First-principles data

Pt diffusion along the Σ11 (113)[1-10] symmetric tilt grain boundary in fcc Ir / r2SCAN (remark: this method missed its lab check) / solute segregation energy from the preferred site in bulk iridium (negative for binding) -0.18 eV